Relaxed structures from a DFT study of an extra Ar atom in amorphous Ti37Al27C36

They can include metastable forms, forms that only their symmetry keeps from distorting, and reference structures, such as a clean host or a free molecule. Many lattices were held, and may come from another functional. Learned potentials proposed many of the starting structures, and made any amorphous part.

A cell of the glass with one added Ar atom (30 Al, 1 Ar, 40 C and 40 Ti atoms), relaxed in r2SCAN:
111
Lattice="11.3664 -0.0949 0.0507 -0.0929 10.8277 -0.1301 0.0489 -0.1298 11.0507" pbc="T T T"
Al 2.945 7.593 -0.068
Al 9.99 7.371 0.037
Al 7.708 8.845 0.044
Al 2.722 10.52 0.001
Al 6.477 0.668 0.322
C 10.343 1.199 0.433
Al 2.159 2.351 0.527
C 5.608 2.326 1.121
Al 4.833 8.988 1.134
Ti 7.014 3.959 1.179
Al 9.621 5.051 1.192
Ti 0.663 6.645 1.493
Al 8.733 1.181 1.657
C 5.545 5.279 1.741
C 11.273 8.481 1.697
Ti 7.012 6.942 1.774
Ti 11.024 10.598 1.905
Ti 4.394 0.707 2.031
Ti 10.978 2.649 1.967
Ti 4.296 3.552 2.134
Ti 2.228 9.166 2.209
Ti 3.854 6.577 2.389
Ti 6.966 10.031 2.414
Al 1.843 4.419 2.495
C 11.218 4.746 2.727
C 5.839 8.273 2.724
Ti 9.422 8.306 2.714
C 9.087 10.399 2.758
Al 2.145 1.7 2.92
C 1.826 7.211 3.142
Al 6.381 2.259 3.161
C 0.207 1.421 3.351
Al 8.669 3.284 3.432
C 3.086 -0.047 3.54
C 5.827 0.461 3.573
Ti 6.048 5.121 3.709
Al 8.739 5.922 3.674
C 10.303 4.362 3.847
Al 0.331 8.482 3.809
Ti 4.687 9.552 4.027
C 8.455 9.842 3.981
C 5.075 3.42 4.3
Ti 0.549 5.978 4.414
C 4.499 6.496 4.357
C 2.664 9.818 4.418
Ti 9.731 0.849 4.532
C 10.091 7.264 4.518
Ti 0.625 3.094 4.629
Ti 7.048 7.955 4.557
Ti 4.28 1.557 4.747
Ti 1.058 0.148 4.799
Ti 3.271 4.538 4.85
Ti 2.792 7.741 4.924
C 8.183 2.209 5.017
C 4.907 7.711 5.128
C 7.342 5.705 5.228
Ti 6.968 0.102 5.341
C 10.608 4.42 5.372
C 2.162 1.717 5.72
Ti 9.575 9.033 5.73
Ti 6.739 3.471 5.883
C 1.979 6.038 5.924
C 5.059 -0.009 6.17
C 10.83 -0.002 6.206
C 2.108 3.082 6.181
Ti 5.265 6.029 6.268
Ti 9.555 6.055 6.266
C 8.042 1.586 6.351
C 7.386 9.005 6.37
C 3.149 5.651 6.622
Ti 9.525 3.125 6.701
C 7.391 5.512 6.674
Al 0.719 7.621 6.771
Ti 5.256 8.83 6.812
Ti 3.164 0.146 6.891
Ti 0.454 1.819 7.06
Ti 0.831 4.7 7.132
Al 9.276 0.41 7.432
C 8.212 4.532 7.378
Al 5.714 1.514 7.548
C 8.335 9.417 7.454
Al 0.33 10.098 7.643
Ti 7.479 7.423 7.742
Ti 3.435 3.452 7.862
C 10.929 6.322 7.872
C 5.484 6.955 8.086
C 3.759 1.461 8.44
C 10.772 3.291 8.381
Ti 6.3 4.915 8.528
Ti 9.972 8.146 8.521
Al 2.552 8.782 8.512
Ti 3.628 6.141 8.597
Ti 9.709 5.068 8.931
C 1.983 4.823 9.019
Al 7.303 10.094 8.983
Al 4.49 10.548 9.103
Al 1.978 1.069 9.244
C 6.261 0.824 9.414
Al 10.634 1.493 9.481
Ti 0.856 6.522 9.472
C 4.58 4.291 9.556
Al 5.469 8.085 9.674
Ar 8.151 2.875 9.988
Ti 0.591 3.754 9.961
Ti 4.758 2.329 10.195
Al 7.734 6.253 10.284
Al 9.832 10.174 10.403
C 10.952 5.362 10.779
Al 0.709 8.897 10.774
Al 2.895 4.667 10.881
Al 5.236 5.66 10.943

A cell of the glass after its guest was taken out (30 Al, 40 C and 40 Ti atoms), relaxed in r2SCAN:
110
Lattice="11.3664 -0.0949 0.0507 -0.0929 10.8277 -0.1301 0.0489 -0.1298 11.0507" pbc="T T T"
Al 2.884 7.539 -0.066
Al 9.937 7.154 -0.025
Al 8.031 8.92 0.022
Al 2.677 10.431 -0.033
Al 6.707 0.903 0.265
C 10.406 1.468 0.462
Al 2.187 2.276 0.52
C 5.589 2.323 1.104
Ti 7.077 3.879 1.077
Al 4.809 8.961 1.098
Al 9.596 4.96 1.176
Ti 0.626 6.683 1.568
Al 8.762 1.293 1.722
C 5.581 5.267 1.715
Ti 7.043 6.945 1.702
C 0.048 8.721 1.796
Ti 11.122 -0.112 1.934
Ti 4.412 0.685 1.937
Ti 11.001 2.735 2.074
Ti 4.307 3.571 2.085
Ti 2.229 9.121 2.206
Ti 6.97 10.029 2.335
Ti 3.885 6.561 2.382
Al 1.853 4.448 2.533
C 11.201 4.817 2.745
C 5.873 8.271 2.66
Ti 9.495 8.346 2.666
C 9.108 10.416 2.665
Al 2.163 1.708 2.923
Al 6.362 2.242 3.116
C 1.845 7.176 3.179
C 0.237 1.407 3.373
C 3.072 -0.055 3.518
C 5.821 0.44 3.514
Al 8.627 3.305 3.524
Al 8.782 5.949 3.643
Ti 6.085 5.099 3.674
C 10.312 4.348 3.852
Al 0.367 8.492 3.908
C 8.484 9.855 3.901
Ti 4.685 9.532 3.98
C 5.072 3.401 4.261
C 4.535 6.485 4.339
C 2.653 9.794 4.401
Ti 9.76 0.835 4.475
Ti 0.556 5.981 4.456
C 10.102 7.272 4.536
Ti 7.05 7.93 4.513
Ti 4.276 1.515 4.715
Ti 0.642 3.088 4.666
Ti 1.092 0.172 4.842
Ti 3.297 4.514 4.865
Ti 2.827 7.697 4.929
C 8.177 2.124 5.059
C 4.942 7.709 5.105
C 7.363 5.697 5.206
Ti 6.98 0.09 5.281
C 10.612 4.41 5.385
Ti 9.559 9.055 5.689
C 2.173 1.71 5.799
Ti 6.717 3.457 5.843
C 1.993 6.005 5.964
C 5.078 -0.019 6.122
C 10.775 0.046 6.216
C 2.071 3.081 6.228
Ti 5.285 6.032 6.271
Ti 9.538 6.036 6.267
C 7.403 8.989 6.312
C 7.913 1.583 6.43
C 3.192 5.638 6.621
Ti 9.484 3.097 6.656
C 7.396 5.511 6.658
Ti 5.292 8.837 6.791
Ti 3.209 0.116 6.925
Al 0.753 7.537 6.865
Ti 0.764 4.673 7.15
Ti 0.431 1.804 7.162
C 8.194 4.507 7.357
C 8.319 9.403 7.409
Al 9.254 0.432 7.479
Al 5.818 1.472 7.506
Al 0.383 10.027 7.49
Ti 7.481 7.417 7.737
Ti 3.381 3.368 7.881
C 10.864 6.289 7.922
C 5.453 6.954 8.089
C 10.665 3.18 8.322
C 3.814 1.396 8.471
Ti 6.308 4.833 8.517
Ti 3.601 6.101 8.604
Ti 9.948 8.183 8.585
Al 2.581 8.775 8.577
C 1.901 4.693 9.005
Ti 9.619 4.921 8.952
Al 7.432 10.113 9.021
Al 1.973 1.027 9.225
Al 4.594 10.533 9.171
C 6.38 0.86 9.369
C 4.536 4.271 9.51
Ti 0.808 6.389 9.511
Al 5.567 8.02 9.729
Ti 0.486 3.501 9.917
Al 10.522 0.022 10.003
Ti 4.832 2.329 10.148
Al 7.688 6.224 10.234
Al 9.152 2.551 10.535
Al 2.831 4.581 10.836
C 10.973 5.208 10.794
Al 0.557 8.843 10.819
Al 5.209 5.583 10.926

A cell of the glass after its guest was taken out (30 Al, 40 C and 40 Ti atoms), relaxed in r2SCAN:
110
Lattice="11.3664 -0.0949 0.0507 -0.0929 10.8277 -0.1301 0.0489 -0.1298 11.0507" pbc="T T T"
Al 0.194 8.868 -0.1
Al 2.575 10.375 -0.065
Al 2.769 7.541 -0.028
C 10.187 1.88 0.148
Al 8.484 9.168 0.146
Al 6.539 0.745 0.265
Al 9.677 6.755 0.32
Al 9.366 3.978 0.352
Al 2.164 2.245 0.498
Ti 6.866 3.899 0.939
C 5.531 2.288 1.078
Al 4.831 8.956 1.073
Al 8.745 1.43 1.531
Ti 7.027 7.021 1.624
C 5.554 5.3 1.72
Ti 0.635 6.772 1.712
Ti 11.161 0.056 1.851
Ti 4.363 0.656 1.933
Ti 11.079 2.894 2.012
C 0.236 8.968 1.995
Ti 4.313 3.553 2.164
Ti 2.309 9.104 2.272
Ti 7.011 10.045 2.332
Ti 3.993 6.594 2.462
Al 2.001 4.576 2.551
C 9.16 10.595 2.567
C 5.914 8.308 2.651
Ti 9.649 8.53 2.657
C 0.091 4.887 2.84
Al 2.197 1.741 2.921
Al 6.425 2.21 3.096
Al 9.049 6.027 3.202
C 0.253 1.519 3.329
Al 8.634 3.44 3.341
C 1.93 7.161 3.252
C 5.816 0.417 3.489
C 3.061 -0.058 3.578
Ti 6.235 5.103 3.691
C 10.381 4.402 3.798
C 8.574 10.018 3.81
Ti 4.686 9.528 4.002
Al 0.495 8.527 4.084
C 5.111 3.393 4.211
Ti 9.761 0.995 4.444
C 4.689 6.477 4.4
C 10.13 7.327 4.413
Ti 0.68 6.008 4.529
C 2.576 9.769 4.454
Ti 0.704 3.198 4.581
Ti 7.089 7.751 4.567
Ti 4.3 1.502 4.675
Ti 1.062 0.271 4.823
C 8.094 2.217 4.894
Ti 3.4 4.516 4.911
Ti 2.934 7.647 5.024
Ti 7.008 0.086 5.236
C 5.022 7.696 5.178
C 10.607 4.451 5.336
Ti 9.57 9.122 5.614
C 7.388 5.699 5.655
C 2.155 1.77 5.785
Ti 6.614 3.434 5.75
C 5.097 -0.026 6.117
C 2.063 5.976 6.069
Ti 9.621 6.125 6.09
C 10.745 0.124 6.212
C 2.015 3.118 6.25
C 7.436 8.988 6.213
C 7.957 1.633 6.273
Ti 5.316 5.958 6.366
Ti 9.326 3.268 6.541
C 3.277 5.612 6.683
Ti 5.373 8.839 6.819
Ti 3.207 0.084 6.864
C 7.859 4.947 6.907
Al 0.779 7.554 6.917
Ti 0.378 1.84 7.118
Ti 0.644 4.693 7.154
Al 9.157 0.454 7.399
Ti 7.572 7.185 7.404
C 8.27 9.354 7.379
Al 5.755 1.469 7.512
Al 0.319 10.045 7.485
Ti 3.3 3.43 7.915
C 10.824 6.342 7.917
C 10.518 3.229 8.201
C 5.642 6.828 8.177
C 3.799 1.404 8.445
Ti 9.838 8.148 8.629
Al 2.575 8.788 8.617
Ti 3.618 6.123 8.66
Ti 6.483 4.563 8.772
Ti 9.423 5.009 8.804
C 1.818 4.688 8.98
Al 7.422 9.989 9.057
Al 1.97 1.046 9.164
Al 4.566 10.574 9.16
C 6.416 0.804 9.35
Al 8.996 2.197 9.391
C 4.538 4.305 9.605
Ti 0.67 6.308 9.595
Al 5.252 8.126 9.618
Ti 0.353 3.41 9.84
Al 10.66 0.125 9.995
C 7.94 3.816 10.043
Al 7.568 6.74 10.006
Ti 4.732 2.32 10.18
Al 2.792 4.54 10.785
C 10.833 5.025 10.786
Al 5.163 5.774 10.944

A cell of the glass with one added Ar atom (30 Al, 1 Ar, 40 C and 40 Ti atoms), relaxed in r2SCAN:
111
Lattice="11.3664 -0.0949 0.0507 -0.0929 10.8277 -0.1301 0.0489 -0.1298 11.0507" pbc="T T T"
Al 2.708 7.574 -0.043
Al 0.13 8.769 -0.004
Al 2.355 10.398 -0.022
Al 6.494 0.855 0.19
C 10.343 1.852 0.236
Al 8.747 9.202 0.248
Al 9.329 3.939 0.375
Al 9.602 6.684 0.377
Al 2.162 2.392 0.605
Ti 6.818 3.779 0.924
Al 4.751 8.954 1.041
C 5.436 2.269 1.213
Al 8.742 1.395 1.444
Ti 7.01 6.987 1.597
C 5.549 5.27 1.687
Ti 0.666 6.693 1.703
Ti 11.151 -0.017 1.826
Ti 4.298 0.657 1.892
Ti 11.067 2.878 2.024
C 0.235 8.918 2.083
Ti 4.27 3.582 2.179
Ti 2.274 9.068 2.283
Ti 6.944 10.009 2.284
Ti 3.96 6.597 2.423
C 9.067 10.454 2.393
C 5.868 8.295 2.576
Al 1.938 4.519 2.653
Ti 9.654 8.444 2.685
C -0.019 4.979 2.756
Al 2.184 1.8 3.032
Al 6.409 2.195 3.112
C 0.227 1.451 3.229
Al 8.599 3.418 3.239
C 1.944 7.082 3.239
Al 8.974 6.016 3.318
C 5.772 0.396 3.437
C 2.857 10.749 3.517
C 10.332 4.392 3.737
Ti 6.188 5.129 3.652
C 8.488 9.928 3.734
Ti 4.608 9.534 3.989
C 5.084 3.415 4.139
Ti 9.571 0.994 4.158
Al 0.52 8.521 4.183
C 4.78 6.605 4.321
Ti 0.637 5.972 4.522
C 10.153 7.328 4.489
Ti 7.001 7.819 4.52
C 2.429 9.681 4.454
Ti 4.296 1.493 4.609
Ti 0.456 3.025 4.708
Ti 0.963 0.305 4.835
C 8.008 2.193 4.863
Ti 3.219 4.148 5.031
Ti 2.932 7.551 4.996
Ti 6.929 0.135 5.165
C 4.998 7.758 5.185
C 10.552 4.45 5.312
Ti 6.601 3.488 5.646
C 7.378 5.694 5.585
Ti 9.455 9.17 5.587
C 2.318 1.937 5.708
C 10.7 1.538 5.787
C 4.996 -0.036 6.057
C 2.045 5.909 6.053
Ti 9.58 6.105 6.114
C 10.479 0.196 6.255
Ti 5.281 5.951 6.284
C 7.409 9.078 6.297
C 1.804 3.114 6.359
Ti 9.414 3.15 6.386
C 3.291 5.537 6.597
Ti 5.349 8.897 6.803
Ti 3.118 0.085 6.868
C 7.787 4.915 6.854
Al 0.826 7.437 6.934
Al 5.102 1.846 7.043
Ti 0.554 4.681 7.171
Al 0.516 9.933 7.278
Ti 0.467 1.818 7.366
Ti 7.507 7.118 7.38
C 8.302 9.126 7.477
Ar 7.402 1.172 7.641
C 10.772 6.315 7.888
Ti 3.116 3.522 8.012
Al 9.559 10.63 7.992
C 5.539 6.889 8.071
C 10.536 3.217 8.198
C 3.954 1.454 8.531
Ti 3.518 6.21 8.559
Ti 9.834 8.045 8.631
Al 2.546 8.84 8.648
Ti 6.337 4.577 8.695
Ti 9.366 4.926 8.761
C 1.751 4.782 8.971
Al 2.17 1.184 9.262
Al 7.338 9.459 9.281
Al 4.577 10.648 9.348
Al 9.476 2.02 9.445
C 4.393 4.488 9.52
Ti 0.58 6.326 9.604
Al 5.121 8.099 9.588
C 6.76 2.896 9.94
Ti 0.405 3.471 9.881
C 8.022 3.458 9.866
Al 7.532 6.755 9.986
Al 11.216 0.136 10.146
Ti 4.81 2.55 10.209
C 10.707 5.001 10.702
Al 2.73 4.671 10.815
Al 5.142 5.767 10.93

A cell of the glass after its guest was taken out (30 Al, 40 C and 40 Ti atoms), relaxed in r2SCAN:
110
Lattice="11.3664 -0.0949 0.0507 -0.0929 10.8277 -0.1301 0.0489 -0.1298 11.0507" pbc="T T T"
Al 0.111 8.79 -0.064
Al 2.703 7.555 -0.024
Al 2.408 10.373 -0.016
C 10.242 1.86 0.146
Al 6.474 0.825 0.227
Al 8.617 9.167 0.181
Al 9.604 6.691 0.338
Al 9.323 3.926 0.351
Al 2.161 2.334 0.633
Ti 6.811 3.768 0.945
Al 4.753 8.974 1.06
C 5.434 2.256 1.244
Al 8.729 1.416 1.44
Ti 6.992 6.992 1.583
C 5.542 5.272 1.72
Ti 0.634 6.746 1.725
Ti 11.157 0.02 1.774
Ti 4.297 0.661 1.974
Ti 11.055 2.896 2.005
C 0.231 8.959 2.039
Ti 4.268 3.579 2.202
Ti 2.275 9.093 2.309
Ti 6.942 10.023 2.329
C 9.08 10.486 2.371
Ti 3.978 6.617 2.455
Al 1.931 4.543 2.627
C 5.864 8.303 2.596
Ti 9.641 8.475 2.631
C -0.028 4.998 2.741
Al 2.228 1.843 3.109
C 0.256 1.461 3.196
Al 6.416 2.202 3.155
Al 8.61 3.42 3.246
Al 9.018 6.012 3.225
C 1.926 7.141 3.263
C 5.795 0.406 3.511
C 2.992 -0.053 3.657
C 10.347 4.384 3.736
Ti 6.203 5.108 3.687
C 8.524 9.958 3.712
Ti 4.625 9.547 4.037
Ti 9.601 1.008 4.126
C 5.111 3.421 4.225
Al 0.482 8.514 4.16
C 4.793 6.612 4.349
C 10.102 7.324 4.434
Ti 0.649 5.971 4.523
Ti 6.993 7.758 4.514
C 2.492 9.748 4.496
Ti 4.353 1.514 4.729
Ti 0.455 3.029 4.702
Ti 0.938 0.266 4.815
C 8.032 2.179 4.886
Ti 3.197 4.184 5.005
Ti 2.92 7.593 5.021
Ti 7 0.187 5.242
C 4.995 7.758 5.225
C 10.552 4.436 5.31
Ti 9.47 9.158 5.542
C 7.356 5.631 5.619
C 2.374 1.951 5.724
Ti 6.636 3.412 5.746
C 10.744 1.545 5.757
C 2.039 5.921 6.05
C 5.036 -0.065 6.09
Ti 9.58 6.094 6.082
C 10.476 0.216 6.219
C 7.426 9.028 6.216
C 1.816 3.132 6.336
Ti 5.26 5.932 6.305
Ti 9.407 3.092 6.419
C 3.278 5.56 6.597
Ti 5.404 8.902 6.834
Ti 3.141 0.106 6.862
C 7.836 4.891 6.877
Al 0.785 7.486 6.917
Ti 0.577 4.689 7.171
Al 5.548 1.542 7.317
Ti 0.518 1.83 7.331
Al 0.392 9.989 7.346
Ti 7.521 7.099 7.36
C 8.262 9.131 7.429
Al 9.324 0.029 7.899
Ti 3.209 3.434 7.934
C 10.766 6.335 7.888
C 5.578 6.85 8.106
C 10.539 3.2 8.187
C 3.983 1.419 8.525
Ti 3.534 6.153 8.596
Ti 9.81 8.133 8.606
Ti 6.342 4.553 8.691
Ti 9.365 4.947 8.739
Al 2.531 8.828 8.654
C 1.756 4.724 8.967
Al 7.268 9.63 9.176
Al 2.175 1.133 9.268
Al 9.287 2.08 9.34
Al 4.59 10.609 9.326
C 4.395 4.44 9.521
Ti 0.589 6.302 9.591
Al 5.126 8.075 9.618
Ti 0.376 3.416 9.866
C 7.984 3.561 9.902
Al 11.023 0.11 10.037
C 6.769 2.893 9.951
Al 7.512 6.764 9.969
Ti 4.816 2.509 10.219
C 10.708 4.99 10.68
Al 2.728 4.597 10.796
Al 5.128 5.729 10.945
